Compound  Symmetry  System  Method  Remark  Defect formation energy [eV]
cubic Rh2MgSi  Fm-3m  neutral Si on the Mg site, supercell size: 32 atoms, reference: pure elements  r²SCAN  -  0.6
trigonal MoTaS3Se  P-3m1  neutral S-site vacancy (site 1 of 3), supercell size: 36 atoms, reference: pure elements  PET-OMat-S (machine-learned potential)  doubtful: it includes the strain energy of another functional's geometry  2.9
hexagonal Pb3La5Se  P63/mcm  neutral Se on the Pb site, supercell size: 36 atoms, reference: pure elements  HSE06  doubtful: it includes the strain energy of another functional's geometry  -1.3
2H-tungsten ditelluride  -  neutral W on the Te site, Te-rich environment, 24 atoms per supercell  PET-MAD-S 1.6 (machine-learned potential)  doubtful: it includes the strain energy of another functional's geometry  4.3
hexagonal In3Rh2Ti3  P-62m  neutral Ti on the In site, supercell size: 24 atoms, reference: pure elements  GGA-PBEsol  -  0.8
orthorhombic PtIr5Sc6  Cmmm  neutral Sc on the Ir site (site 1 of 3), supercell size: 36 atoms, reference: pure elements  r2SCAN+D3(BJ)+SOC  -  2.8
trigonal Ag2PdF6  P-31m  neutral F-site vacancy, supercell size: 27 atoms, reference: pure elements  SevenNet-0 (machine-learned potential)  -  1.9
MgRh2Pt  P4/mmm  neutral Pt vacancy, 32-atom cell, from the pure elements  r2SCAN+SOC  -  2.6
hexagonal SnPt3La2  P63/mmc  neutral Pt-site vacancy (next to 3 Pt), supercell size: 36 atoms, reference: pure elements  HSE06  doubtful: it includes the strain energy of another functional's geometry  1.4
tetragonal RhMn3La2P4  P-4m2  neutral P-site vacancy (next to 4 Mn), supercell size: 30 atoms, reference: pure elements  HSE06  doubtful: it includes the strain energy of another functional's geometry  -10.1
triclinic NbTa2Hf3C6  P-1  neutral Hf-site vacancy (site 1 of 2), supercell size: 24 atoms, reference: pure elements  HSE06  doubtful: it includes the strain energy of another functional's geometry  7.1
In4Ga2P3As3  Pm  neutral Ga-on-In antisite (site 1 of 4), 24-atom cell, from the pure elements  HSE06  doubtful: it includes the strain energy of another functional's geometry  -0.3
monoclinic Cu3Pt2  C2/m  neutral Cu-site vacancy (site 2 of 2), Cu-rich environment, 30 atoms per supercell  GGA-PBEsol  -  1.5
trigonal Al3NiCoIrZr3  P3  neutral Ir on the Al site, supercell size: 27 atoms, reference: pure elements  GGA-PBEsol  -  0.6
orthorhombic ZnCu2GeS2Se2  Fmm2  neutral Ge-site vacancy, supercell size: 32 atoms, reference: pure elements  SevenNet-l3i5 (machine-learned potential)  -  2.6
tetragonal AlGa5Y  P4/mmm  neutral interstitial Ga, supercell size: 28 atoms, reference: pure elements  LDA  doubtful: it includes the strain energy of another functional's geometry  -0.2